DFT results

With HSE06 on r2SCAN+rVV10 geometries, we obtain for perovskite SrTiO3 with 6 Zr for Ti in 8 formula units (one quasi-random cell, stress-free, space group P21) (remark: not checked against measurements) a theoretical electronic band gap of 4.58 eV. With HSE06 on r2SCAN+rVV10 geometries, we obtain for the polar Pca2₁ phase of HfO₂ with 3.12 cat.% Ca and compensating vacancies on 1.56% of O sites ((001)-oriented film at -2% epitaxial strain, biaxial, one Hf₃₁CaO₆₃ special quasirandom structure, uniform switching in which polar layers become spacers and vice versa) a theoretical electronic band gap (at the transition state) of 5.58 eV.